Calculated properties

transition-state theory on rev-vdW-DF2//r²SCAN+rVV10 gives the reaction OH* + phenol → OPh* + H2O on amorphous Al2O3 with 7.2 OH per nm² (1.11 nm² cell, gas at 10 Pa) (remark: this method missed its lab check on sticking probabilities; one patch of a glass that a learned potential made; the slab has a lower form) a log10 of the reverse rate constant in s⁻¹ at 250 °C of 11.5 and a log10 of the reactive sticking coefficient at 250 °C of -2.1.